bare (100) face of W, one impact of a neutral 15 eV He atom, incident along the normal, on a line that passes 0.70 Å from W at the top and 1.64 Å from W 1.5 Å below the top, slab at 0 K, at the moment of the greatest force on the projectile by r2SCAN (remark: not checked against measurements; one trajectory, not a mean) → potential energy relative to the slab at rest and the projectile at infinity 9.97 eV
bare silicon (100) with p(2×2) dimer buckling, one impact of a neutral 15 eV Ar atom, incident along the normal, on a line that passes 1.79 Å from Si at the top and 0.84 Å from Si 1.4 Å below the top, slab at 0 K, at the moment of the greatest force on the projectile by r2SCAN+rVV10 on r2SCAN geometries (remark: not checked against measurements; one trajectory, not a mean) → potential energy relative to the slab at rest and the projectile at infinity 5.55 eV